DFT results

Task: estimate the HSE06 + spin-orbit coupling result for the Hg<sub>0.0625</sub>Cd<sub>0.9375</sub>S<sub>0.3125</sub>Se<sub>0.5</sub>Te<sub>0.1875</sub>/Al<sub>0.1875</sub>In<sub>0.8125</sub>As interface, (110) orientation, at the in-plane lattice constant of MgS<sub>0.5</sub>Te<sub>0.5</sub> (remark: this method failed a lab check: barrier for electrons).
Answer: E<sub>c</sub>(Al0.1875In0.8125As) - E<sub>c</sub>(Hg0.0625Cd0.9375S0.3125Se0.5Te0.1875) -0.0807 eV

Task: estimate the r²SCAN+rVV10 result for the orthorhombic CrSBr(001)/orthorhombic Si<sub>2</sub>N<sub>2</sub>O(100) interface, coincidence cell 2.
Answer: shortest interatomic distance across the interface 2.43 angstrom

Q: What does r²SCAN+rVV10 with HSE06 band edges give for a GaSe/WSTe heterobilayer?
A: The E<sub>c</sub>(GaSe) - E<sub>c</sub>(WSTe) is -0.338 eV.

Task: estimate the r²SCAN+rVV10 result for the half-Heusler YNiSb(100)/tetragonal TmOI(001) interface.
Answer: ideal work of separation 0.521 J/m2, shortest interatomic distance across the interface 2.70 angstrom and interface dipole barrier 0.525 eV

Task: estimate the r²SCAN+rVV10 with HSE06 band edges result for an antiperovskite Ti<sub>3</sub>InN(100)/rhombohedral CuAlO<sub>2</sub>(01-12) Schottky contact (remark: this method failed a lab check: a barrier's change between two metals on one substrate).
Answer: n-type SBH 1.06 eV and p-type SBH 2.43 eV

Task: estimate the r²SCAN+rVV10 with HSE06 band edges result for hexagonal MoSe<sub>2</sub>(0001) covered by cubic AlAs(110).
Answer: E<sub>v</sub>(AlAs) - E<sub>v</sub>(MoSe<sub>2</sub>) -0.410 eV and E<sub>c</sub>(AlAs) - E<sub>c</sub>(MoSe<sub>2</sub>) 0.168 eV

Task: estimate the r²SCAN+rVV10 result for the body-centered tetragonal In(101)/trigonal SiTe<sub>2</sub>(0001) interface.
Answer: ideal work of separation 0.699 J/m2, shortest interatomic distance across the interface 3.10 angstrom and Φ(In) − Φ(SiTe<sub>2</sub>) -1.02 eV

Q: What does r²SCAN+rVV10 give for the AlB2-type YSi<sub>2</sub>(10-10)/antifluorite K<sub>2</sub>Te(110) interface (remark: this method failed a lab check: work of separation)?
A: The ideal work of separation is 0.465 J/m2.

Task: estimate the r²SCAN+rVV10 result for the SiO<sub>2</sub>(001) (P4<sub>1</sub>2<sub>1</sub>2)/trigonal CaZn<sub>2</sub>P<sub>2</sub>(0001) interface.
Answer: ideal work of separation 1.15 J/m2, shortest interatomic distance across the interface 1.86 angstrom and interface dipole barrier 2.24 eV

Task: estimate the r²SCAN+rVV10 result for the half-Heusler TmNiSb(110)/rhombohedral LaAlO<sub>3</sub>(10-14) interface.
Answer: ideal work of separation 1.06 J/m2, shortest interatomic distance across the interface 1.97 angstrom and interface dipole barrier 0.683 eV

Task: estimate the r2SCAN result for an Al<sub>3</sub>Pt gate on amorphous ZrO<sub>2</sub> (remark: a learned potential made the glass; this method failed a lab check: effective work function on HfO₂).
Answer: gate electrode EWF 3.65 eV

Q: What does a dielectric-dependent hybrid + spin-orbit coupling give for the Pb<sub>0.5</sub>Ca<sub>0.5</sub>HfO<sub>3</sub>/PbSnO<sub>3</sub> interface, (001) orientation, at the in-plane lattice constant of Ba<sub>0.5</sub>Pb<sub>0.5</sub>HfO<sub>3</sub>?
A: The E<sub>v</sub>(Pb0.5Ca0.5HfO3) - E<sub>v</sub>(PbSnO3) is 0.447 eV, the calculated E<sub>g</sub>(Pb0.5Ca0.5HfO3) is 4.44 eV and the calculated E<sub>g</sub>(PbSnO<sub>3</sub>) is 2.95 eV.

Task: estimate the r²SCAN+rVV10 with HSE06 band edges result for monoclinic AlNbO<sub>4</sub>(110) covered by cubic GaSb(110).
Answer: E<sub>v</sub>(GaSb) - E<sub>v</sub>(AlNbO<sub>4</sub>) 4.04 eV and E<sub>c</sub>(GaSb) - E<sub>c</sub>(AlNbO<sub>4</sub>) -0.460 eV

Q: What does r²SCAN+rVV10 with HSE06 band edges give for an orthorhombic Cr<sub>3</sub>C<sub>2</sub>(100)/hexagonal Al<sub>5</sub>C<sub>3</sub>N(0001) Schottky contact (remark: this method failed a lab check: a barrier's change between two metals on one substrate)?
A: The n-type SBH is 0.575 eV and the p-type SBH is 1.73 eV.

Q: What does r²SCAN+rVV10 give for the orthorhombic Ni<sub>2</sub>Ge(001)/hexagonal Sc<sub>2</sub>O<sub>2</sub>S(0001) interface?
A: The shortest interatomic distance across the interface is 1.90 angstrom and the interface dipole barrier is 0.844 eV.

Task: estimate the r²SCAN+rVV10 result for TaC(100)/monolayer SnS (remark: the sheet didn't stay whole).
Answer: unrelaxed interfacial cleavage energy 0.833 J/m2, interface distance d 2.88 angstrom, contact work function 3.67 eV and shift of the vacuum level caused by the 2D overlayer -0.0317 eV

Task: estimate the a dielectric-dependent hybrid + spin-orbit coupling result for the β-AlGaO<sub>3</sub>/β-Ga<sub>2</sub>O<sub>3</sub> interface, (−201) orientation, at the in-plane lattice constant of β-Al<sub>0.75</sub>Ga<sub>1.25</sub>O<sub>3</sub>.
Answer: E<sub>c</sub>(β-Ga<sub>2</sub>O<sub>3</sub>) - E<sub>c</sub>(β-AlGaO<sub>3</sub>) -0.859 eV, calculated E<sub>g</sub>(β-AlGaO<sub>3</sub>) 6.28 eV and calculated E<sub>g</sub>(β-Ga<sub>2</sub>O<sub>3</sub>) 5.21 eV

Q: What does r²SCAN+rVV10 give for the tetragonal SrGa<sub>4</sub>(101)/hexagonal Ta<sub>3</sub>AlC<sub>2</sub>(0001) interface?
A: The ideal work of separation is 3.54 J/m2, the shortest interatomic distance across the interface is 2.57 angstrom and the Φ(SrGa<sub>4</sub>) − Φ(Ta<sub>3</sub>AlC<sub>2</sub>) is -0.787 eV.

Task: estimate the r²SCAN+rVV10 result for the CsCl-type LiTl(100)/CsCl-type PrHg(100) interface.
Answer: ideal work of separation 2.07 J/m2, shortest interatomic distance across the interface 3.19 angstrom and Φ(LiTl) − Φ(PrHg) 0.647 eV

Q: What does r²SCAN+rVV10 give for the orthorhombic YFeO<sub>3</sub>(110)/rhombohedral Al<sub>2</sub>O<sub>3</sub>(01-12) interface?
A: The ideal work of separation is 2.14 J/m2, the shortest interatomic distance across the interface is 1.78 angstrom and the interface dipole barrier is -0.690 eV.

Task: estimate the r²SCAN+rVV10 result for Im-3m Na(100) on Fm-3m TaN(100).
Answer: ideal work of separation 0.667 J/m2, shortest interatomic distance across the interface 2.42 angstrom and Φ(Na) − Φ(TaN) -0.446 eV

Q: What does r²SCAN+rVV10 give for the face-centered cubic Ag(110)/trigonal MgI<sub>2</sub>(0001) interface (remark: this method failed a lab check: work of separation)?
A: The ideal work of separation is 0.364 J/m2.

Q: What does r²SCAN+rVV10 give for the (102) surface plane of stannite HgCu<sub>2</sub>SiTe<sub>4</sub> in #121?
A: The surface energy σ is 0.5 J/m2.

Task: estimate the HSE06 + spin-orbit coupling result for the Hg<sub>0.0625</sub>Zn<sub>0.9375</sub>S<sub>0.875</sub>Se<sub>0.125</sub>/ZnS interface, (001) orientation, at the in-plane lattice constant of ZnS<sub>0.9375</sub>Se<sub>0.0625</sub>.
Answer: E<sub>c</sub>(ZnS) - E<sub>c</sub>(Hg<sub>0.0625</sub>Zn<sub>0.9375</sub>S<sub>0.875</sub>Se<sub>0.125</sub>) 0.274 eV, E<sub>v</sub>(Hg<sub>0.0625</sub>Zn<sub>0.9375</sub>S<sub>0.875</sub>Se<sub>0.125</sub>) - E<sub>v</sub>(ZnS) 0.237 eV, calculated E<sub>g</sub>(Hg<sub>0.0625</sub>Zn<sub>0.9375</sub>S<sub>0.875</sub>Se<sub>0.125</sub>) 2.85 eV and calculated E<sub>g</sub>(ZnS) 3.36 eV